Relaxed structures from a DFT study of interstitial Cl at the perfect 60° dislocation in Si (Fd-3m)

They can include metastable forms and reference structures, such as a clean host or a free molecule. Learned potentials proposed many of the starting structures, and made any amorphous part.

The defect in the dipole's cell (ClSi576), relaxed in r2SCAN:
577
Lattice="18.2425 -18.9558 -1.0481 21.6862 18.9558 0.6063 0 0 15.3992" pbc="T T T"
Si 23.815 -0.398 -0.187
Si 25.952 0.45 -0.199
Si 17.626 -2.761 -0.063
Si 19.824 -16.199 0.007
Si 22.109 -15.401 0.02
Si 20.049 -6.721 0.049
Si 22.26 -5.924 0.049
Si 15.475 -3.597 0.005
Si 22.103 -3.557 -0.037
Si 24.31 -2.736 -0.016
Si 15.476 -15.435 0.061
Si 15.635 -13.083 0.133
Si 22.275 -13.032 0.07
Si 17.84 -12.251 0.086
Si 24.548 -12.268 0.111
Si 17.89 -9.891 0.105
Si 24.595 -9.873 0.108
Si 20.101 -9.085 0.08
Si 13.499 -6.835 0.144
Si 26.843 -6.645 0.123
Si 15.641 -5.95 0.085
Si 29.09 -3.302 0.142
Si 11.299 -3.178 0.141
Si 13.538 -9.153 0.173
Si 26.851 -9.071 0.167
Si 29.098 -5.755 0.188
Si 11.339 -9.886 0.342
Si 31.543 -2.636 0.348
Si 10.893 -0.93 0.33
Si 32.248 -0.329 0.415
Si 9.128 -6.142 0.48
Si 38.806 -0.424 0.508
Si 34.517 0.39 0.51
Si 6.913 -6.786 0.605
Si 9.145 -3.857 0.589
Si 34.943 2.728 0.725
Si 4.994 -2.745 0.755
Si 30.785 3.834 0.889
Si 33.022 6.764 0.878
Si 5.439 -0.409 0.967
Si 7.712 0.312 1.037
Si 1.152 0.412 0.97
Si 29.06 0.912 1.041
Si 30.806 6.119 1
Si 8.401 2.622 1.132
Si 28.597 9.864 1.141
Si 28.63 3.145 1.324
Si 10.842 3.292 1.341
Si 10.841 5.746 1.296
Si 26.44 6.812 1.342
Si 13.087 9.06 1.314
Si 26.398 9.131 1.311
Si 24.302 13.069 1.35
Si 17.675 5.912 1.434
Si 24.293 5.936 1.396
Si 13.094 6.635 1.359
Si 19.888 6.709 1.433
Si 19.835 9.073 1.402
Si 15.343 9.861 1.373
Si 22.047 9.878 1.377
Si 22.096 12.238 1.395
Si 15.389 12.255 1.371
Si 17.664 13.022 1.412
Si 24.461 15.421 1.419
Si 15.622 2.726 1.496
Si 22.31 2.747 1.542
Si 17.831 3.546 1.516
Si 24.462 3.585 1.473
Si 17.836 15.391 1.461
Si 20.122 16.189 1.472
Si 13.974 -0.456 1.674
Si 20.531 -0.412 1.723
Si 27.199 -0.276 1.736
Si 16.113 0.389 1.663
Si 22.706 0.403 1.729
Si 18.755 -15.399 1.942
Si 18.755 -3.567 1.879
Si 25.542 -3.499 1.936
Si 14.375 -2.807 1.924
Si 20.94 -2.76 1.868
Si 16.519 -16.237 1.966
Si 18.929 -13.039 2.001
Si 21.167 -12.238 1.995
Si 21.219 -9.87 2.005
Si 16.795 -9.098 2.035
Si 23.456 -9.08 2.022
Si 16.738 -6.744 2.01
Si 23.42 -6.701 1.985
Si 18.922 -5.928 1.966
Si 25.652 -5.884 2.025
Si 12.363 -3.909 2.046
Si 27.777 -2.61 1.999
Si 14.573 -12.265 2.065
Si 14.611 -9.928 2.094
Si 27.974 -9.919 2.112
Si 30.225 -6.62 2.142
Si 12.434 -6.191 2.121
Si 32.517 -5.881 2.242
Si 31.182 0.686 2.227
Si 10.235 -9.167 2.304
Si 32.646 -3.496 2.284
Si 34.992 -2.759 2.344
Si 10.229 -6.867 2.366
Si 35.512 -0.428 2.439
Si 37.777 0.379 2.449
Si 8.127 -2.95 2.547
Si 5.865 -5.964 2.551
Si 5.941 -3.637 2.65
Si 33.947 3.604 2.668
Si 10.847 -0.898 2.775
Si 31.744 2.916 2.752
Si 34.054 5.935 2.774
Si 2.195 -0.396 2.897
Si 4.482 0.407 2.935
Si 8.57 -0.668 2.958
Si 4.955 2.744 2.994
Si 29.714 6.818 2.975
Si 29.696 9.121 3.037
Si 7.3 3.467 3.059
Si 7.42 5.858 3.093
Si 27.553 6.021 3.244
Si 9.709 6.602 3.197
Si 11.964 9.904 3.22
Si 25.309 9.934 3.227
Si 12.149 2.626 3.322
Si 14.285 5.878 3.306
Si 16.52 6.692 3.345
Si 23.191 6.726 3.321
Si 16.48 9.072 3.309
Si 23.136 9.081 3.295
Si 18.719 9.86 3.325
Si 18.772 12.229 3.335
Si 25.345 12.26 3.26
Si 21.013 13.03 3.33
Si 25.551 2.788 3.417
Si 14.396 3.495 3.384
Si 21.178 3.556 3.449
Si 27.654 3.69 3.376
Si 21.006 5.915 3.365
Si 21.193 15.391 3.388
Si 23.436 16.222 3.371
Si 12.689 0.307 3.502
Si 18.993 2.748 3.463
Si 17.22 -0.422 3.63
Si 19.384 0.4 3.623
Si 23.914 -0.384 3.675
Si 26.079 0.483 3.679
Si 15.486 -3.602 3.849
Si 22.113 -3.551 3.814
Si 17.634 -2.766 3.793
Si 24.327 -2.734 3.835
Cl 29.223 -0.318 3.823
Si 19.822 -16.196 3.858
Si 15.467 -15.428 3.899
Si 22.103 -15.394 3.869
Si 22.271 -13.029 3.919
Si 17.841 -12.25 3.934
Si 20.102 -9.083 3.928
Si 20.051 -6.718 3.896
Si 15.64 -5.957 3.94
Si 22.264 -5.92 3.896
Si 11.221 -2.998 3.854
Si 15.633 -13.075 3.971
Si 24.544 -12.266 3.958
Si 17.89 -9.889 3.953
Si 24.591 -9.875 3.956
Si 26.845 -9.076 4.016
Si 13.511 -6.876 4.048
Si 26.838 -6.656 3.971
Si 29.084 -5.766 4.038
Si 29.081 -3.321 3.983
Si 13.541 -9.187 4.051
Si 11.335 -9.913 4.197
Si 31.517 -2.641 4.186
Si 32.112 -0.288 4.19
Si 9.137 -6.098 4.317
Si 34.439 0.412 4.341
Si 6.923 -6.76 4.445
Si 9.137 -3.799 4.412
Si 38.811 -0.429 4.365
Si 5.019 -2.746 4.621
Si 34.931 2.735 4.561
Si 33.01 6.734 4.734
Si 1.137 0.418 4.815
Si 30.795 3.761 4.765
Si 5.54 -0.421 4.857
Si 30.797 6.061 4.862
Si 7.882 0.292 4.974
Si 8.434 2.628 4.993
Si 28.6 9.887 4.983
Si 26.429 6.847 5.129
Si 26.395 9.16 5.127
Si 10.857 3.3 5.2
Si 10.847 5.751 5.15
Si 24.296 5.938 5.242
Si 13.098 6.639 5.211
Si 13.088 9.063 5.166
Si 15.344 9.862 5.225
Si 22.047 9.878 5.227
Si 22.098 12.24 5.247
Si 15.391 12.254 5.223
Si 24.308 13.066 5.208
Si 15.61 2.726 5.342
Si 28.716 2.948 5.347
Si 24.454 3.584 5.333
Si 17.672 5.908 5.285
Si 19.886 6.706 5.285
Si 19.835 9.072 5.252
Si 17.665 13.018 5.262
Si 17.838 15.384 5.312
Si 24.476 15.42 5.281
Si 20.12 16.186 5.322
Si 22.303 2.752 5.388
Si 17.827 3.54 5.366
Si 13.842 -0.501 5.496
Si 16.008 0.377 5.497
Si 20.548 -0.412 5.558
Si 22.713 0.408 5.552
Si 18.76 -3.569 5.732
Si 20.944 -2.76 5.717
Si 27.247 -0.301 5.698
Si 16.508 -16.233 5.81
Si 18.75 -15.402 5.793
Si 21.165 -12.24 5.847
Si 23.417 -6.703 5.836
Si 18.931 -5.929 5.817
Si 12.291 -3.74 5.808
Si 25.543 -3.503 5.799
Si 14.377 -2.81 5.761
Si 18.925 -13.041 5.851
Si 14.593 -12.274 5.921
Si 21.217 -9.872 5.856
Si 16.801 -9.095 5.886
Si 23.455 -9.084 5.873
Si 16.747 -6.74 5.861
Si 12.387 -6.065 5.936
Si 25.65 -5.887 5.874
Si 27.785 -2.631 5.864
Si 14.63 -9.949 5.954
Si 27.975 -9.914 5.961
Si 30.228 -6.617 5.984
Si 10.238 -9.149 6.143
Si 32.517 -5.87 6.091
Si 32.647 -3.479 6.117
Si 10.221 -6.846 6.205
Si 34.993 -2.754 6.191
Si 31.384 0.651 6.225
Si 35.489 -0.419 6.257
Si 37.767 0.382 6.292
Si 5.883 -5.958 6.405
Si 8.189 -2.95 6.42
Si 5.985 -3.628 6.512
Si 29.102 0.864 6.483
Si 33.999 3.625 6.529
Si 31.816 2.931 6.638
Si 34.074 5.949 6.63
Si 2.175 -0.392 6.727
Si 4.442 0.418 6.745
Si 4.953 2.75 6.835
Si 29.706 6.84 6.812
Si 8.771 -0.725 6.914
Si 7.3 3.482 6.899
Si 7.419 5.869 6.938
Si 29.7 9.141 6.876
Si 9.709 6.608 7.046
Si 27.573 3.882 7.138
Si 27.499 6.165 7.061
Si 23.141 9.084 7.145
Si 11.965 9.907 7.073
Si 25.325 9.911 7.082
Si 25.363 12.248 7.113
Si 12.151 2.595 7.18
Si 14.393 3.485 7.237
Si 14.281 5.87 7.158
Si 21.013 5.915 7.214
Si 16.516 6.687 7.196
Si 23.198 6.73 7.17
Si 16.478 9.068 7.158
Si 18.717 9.858 7.175
Si 18.769 12.226 7.185
Si 21.009 13.027 7.179
Si 21.186 15.388 7.237
Si 23.422 16.226 7.213
Si 18.994 2.748 7.312
Si 25.555 2.785 7.266
Si 21.18 3.554 7.301
Si 17.216 -0.418 7.444
Si 12.752 0.281 7.424
Si 23.806 -0.402 7.528
Si 19.392 0.399 7.453
Si 25.941 0.435 7.52
Si 17.626 -2.76 7.636
Si 19.825 -16.199 7.708
Si 22.11 -15.401 7.721
Si 20.048 -6.722 7.749
Si 22.259 -5.925 7.748
Si 15.476 -3.596 7.704
Si 22.103 -3.558 7.666
Si 24.31 -2.738 7.685
Si 15.48 -15.434 7.762
Si 15.636 -13.082 7.833
Si 22.275 -13.032 7.77
Si 17.842 -12.251 7.786
Si 24.549 -12.268 7.811
Si 17.89 -9.891 7.805
Si 24.595 -9.873 7.807
Si 20.101 -9.085 7.78
Si 13.499 -6.833 7.843
Si 26.844 -6.644 7.82
Si 15.641 -5.949 7.784
Si 29.091 -3.303 7.838
Si 11.299 -3.178 7.84
Si 13.539 -9.151 7.872
Si 26.851 -9.07 7.867
Si 29.099 -5.756 7.886
Si 11.34 -9.882 8.042
Si 31.542 -2.631 8.043
Si 10.893 -0.93 8.028
Si 32.238 -0.319 8.149
Si 9.128 -6.142 8.179
Si 38.811 -0.425 8.214
Si 34.513 0.395 8.218
Si 6.913 -6.784 8.302
Si 9.145 -3.857 8.287
Si 34.948 2.731 8.425
Si 4.995 -2.745 8.454
Si 30.793 3.842 8.591
Si 33.023 6.769 8.577
Si 5.439 -0.409 8.666
Si 7.713 0.312 8.736
Si 1.156 0.412 8.674
Si 30.807 6.125 8.703
Si 8.402 2.622 8.832
Si 28.596 9.866 8.837
Si 29.049 0.921 8.903
Si 10.842 3.292 9.041
Si 10.841 5.746 8.995
Si 26.432 6.824 9.032
Si 13.087 9.059 9.016
Si 26.394 9.14 9.005
Si 24.303 13.069 9.046
Si 28.637 3.169 9.05
Si 17.675 5.913 9.132
Si 24.29 5.938 9.098
Si 13.095 6.635 9.06
Si 19.887 6.71 9.131
Si 19.835 9.074 9.1
Si 15.344 9.861 9.074
Si 22.046 9.879 9.074
Si 22.096 12.239 9.093
Si 15.39 12.255 9.07
Si 17.665 13.02 9.112
Si 24.462 15.421 9.117
Si 15.621 2.726 9.195
Si 22.305 2.748 9.244
Si 17.83 3.547 9.215
Si 24.456 3.586 9.177
Si 17.837 15.389 9.162
Si 20.123 16.188 9.175
Si 13.973 -0.455 9.372
Si 20.524 -0.413 9.429
Si 16.111 0.389 9.361
Si 22.697 0.403 9.437
Si 27.172 -0.288 9.465
Si 18.757 -15.399 9.643
Si 18.753 -3.567 9.579
Si 25.544 -3.493 9.642
Si 14.375 -2.805 9.623
Si 20.937 -2.76 9.568
Si 16.521 -16.237 9.667
Si 18.93 -13.038 9.701
Si 21.168 -12.236 9.695
Si 21.221 -9.868 9.705
Si 16.795 -9.098 9.735
Si 23.458 -9.078 9.722
Si 16.737 -6.744 9.71
Si 23.421 -6.697 9.685
Si 18.922 -5.928 9.666
Si 25.655 -5.879 9.722
Si 12.363 -3.907 9.745
Si 27.786 -2.601 9.7
Si 14.575 -12.262 9.765
Si 14.611 -9.926 9.794
Si 27.975 -9.918 9.811
Si 30.229 -6.618 9.836
Si 12.435 -6.189 9.82
Si 32.52 -5.88 9.942
Si 10.236 -9.162 10.004
Si 32.64 -3.493 9.976
Si 34.99 -2.762 10.045
Si 31.183 0.707 9.976
Si 10.23 -6.862 10.066
Si 35.512 -0.431 10.137
Si 5.866 -5.963 10.25
Si 8.128 -2.95 10.246
Si 37.779 0.379 10.153
Si 5.942 -3.637 10.348
Si 33.956 3.614 10.366
Si 10.847 -0.897 10.473
Si 31.752 2.937 10.459
Si 34.055 5.943 10.474
Si 2.201 -0.398 10.598
Si 4.486 0.406 10.635
Si 8.57 -0.668 10.657
Si 4.956 2.744 10.693
Si 29.712 6.832 10.674
Si 29.696 9.133 10.736
Si 7.301 3.467 10.759
Si 7.421 5.859 10.792
Si 27.54 6.065 10.943
Si 9.709 6.602 10.897
Si 11.964 9.904 10.921
Si 25.306 9.939 10.924
Si 12.149 2.626 11.021
Si 14.285 5.877 11.006
Si 16.52 6.691 11.045
Si 23.187 6.733 11.019
Si 16.482 9.071 11.008
Si 23.134 9.086 10.994
Si 18.721 9.859 11.025
Si 18.774 12.228 11.034
Si 25.344 12.264 10.958
Si 21.015 13.029 11.029
Si 25.554 2.797 11.119
Si 14.396 3.495 11.084
Si 21.173 3.558 11.148
Si 27.634 3.747 11.064
Si 21.003 5.917 11.064
Si 21.196 15.39 11.089
Si 23.439 16.22 11.071
Si 12.689 0.307 11.201
Si 18.989 2.749 11.162
Si 17.213 -0.423 11.33
Si 19.375 0.401 11.324
Si 23.91 -0.389 11.38
Si 26.077 0.483 11.382
Si 15.485 -3.601 11.549
Si 22.108 -3.552 11.514
Si 17.632 -2.766 11.493
Si 24.323 -2.736 11.537
Si 19.824 -16.196 11.558
Si 15.464 -15.433 11.598
Si 22.106 -15.393 11.569
Si 22.273 -13.027 11.619
Si 17.84 -12.252 11.634
Si 20.101 -9.084 11.628
Si 20.05 -6.718 11.595
Si 15.64 -5.956 11.639
Si 22.264 -5.92 11.596
Si 11.222 -2.997 11.554
Si 15.63 -13.079 11.671
Si 24.546 -12.263 11.658
Si 17.889 -9.891 11.653
Si 24.594 -9.871 11.656
Si 26.85 -9.071 11.715
Si 13.512 -6.872 11.748
Si 26.84 -6.646 11.67
Si 29.091 -5.758 11.732
Si 29.078 -3.306 11.681
Si 13.544 -9.182 11.751
Si 11.338 -9.904 11.897
Si 31.51 -2.64 11.886
Si 32.077 -0.306 11.905
Si 9.137 -6.095 12.017
Si 34.416 0.404 12.026
Si 6.923 -6.755 12.146
Si 9.138 -3.797 12.113
Si 38.818 -0.431 12.063
Si 5.02 -2.747 12.321
Si 34.923 2.732 12.259
Si 33.014 6.744 12.434
Si 1.143 0.417 12.514
Si 30.802 3.792 12.462
Si 5.542 -0.422 12.557
Si 30.8 6.087 12.562
Si 7.884 0.291 12.674
Si 8.435 2.628 12.693
Si 28.599 9.893 12.684
Si 10.848 5.75 12.85
Si 26.418 6.869 12.832
Si 26.39 9.177 12.829
Si 10.858 3.3 12.9
Si 24.291 5.948 12.939
Si 13.098 6.638 12.911
Si 13.089 9.062 12.866
Si 15.345 9.86 12.924
Si 22.047 9.88 12.928
Si 22.098 12.24 12.947
Si 15.393 12.252 12.922
Si 24.309 13.064 12.91
Si 15.61 2.725 13.043
Si 28.708 3.009 13.006
Si 24.446 3.595 13.027
Si 17.672 5.908 12.985
Si 19.885 6.707 12.985
Si 19.835 9.073 12.952
Si 17.667 13.016 12.961
Si 17.838 15.382 13.011
Si 24.479 15.419 12.982
Si 20.122 16.184 13.021
Si 22.299 2.754 13.086
Si 17.825 3.541 13.066
Si 13.839 -0.502 13.196
Si 16.005 0.377 13.198
Si 20.541 -0.412 13.255
Si 22.704 0.409 13.25
Si 18.757 -3.57 13.431
Si 20.94 -2.76 13.417
Si 27.221 -0.316 13.365
Si 16.507 -16.233 13.51
Si 18.75 -15.402 13.492
Si 21.165 -12.24 13.546
Si 23.417 -6.702 13.536
Si 18.929 -5.929 13.516
Si 12.291 -3.739 13.508
Si 25.54 -3.503 13.496
Si 14.377 -2.81 13.461
Si 18.925 -13.041 13.551
Si 14.59 -12.278 13.62
Si 21.218 -9.871 13.555
Si 16.8 -9.097 13.585
Si 23.456 -9.082 13.572
Si 16.746 -6.741 13.56
Si 12.387 -6.064 13.636
Si 25.652 -5.887 13.576
Si 27.787 -2.63 13.558
Si 14.628 -9.952 13.654
Si 27.975 -9.914 13.66
Si 30.228 -6.612 13.686
Si 10.239 -9.146 13.844
Si 32.519 -5.872 13.787
Si 32.64 -3.482 13.821
Si 10.221 -6.844 13.905
Si 34.988 -2.757 13.887
Si 35.479 -0.421 13.946
Si 31.359 0.649 13.904
Si 37.763 0.383 13.981
Si 29.072 0.904 14.038
Si 5.883 -5.958 14.108
Si 8.189 -2.949 14.121
Si 5.986 -3.628 14.214
Si 33.991 3.617 14.229
Si 31.803 2.93 14.329
Si 34.069 5.944 14.329
Si 2.177 -0.393 14.427
Si 4.444 0.418 14.444
Si 4.954 2.75 14.535
Si 29.705 6.848 14.514
Si 8.772 -0.725 14.615
Si 7.301 3.482 14.599
Si 7.42 5.869 14.637
Si 29.7 9.147 14.577
Si 9.709 6.609 14.745
Si 27.568 3.899 14.827
Si 27.496 6.179 14.757
Si 23.14 9.086 14.846
Si 11.964 9.909 14.77
Si 25.325 9.912 14.79
Si 25.363 12.249 14.817
Si 12.151 2.595 14.88
Si 25.554 2.794 14.948
Si 14.393 3.485 14.938
Si 14.282 5.869 14.858
Si 21.012 5.915 14.915
Si 16.516 6.687 14.896
Si 23.197 6.733 14.87
Si 16.479 9.067 14.858
Si 18.717 9.857 14.876
Si 18.77 12.226 14.886
Si 21.009 13.027 14.88
Si 21.187 15.388 14.936
Si 23.423 16.225 14.913
Si 18.994 2.748 15.012
Si 21.18 3.555 15.002
Si 17.215 -0.418 15.144
Si 12.752 0.281 15.125
Si 19.39 0.399 15.152
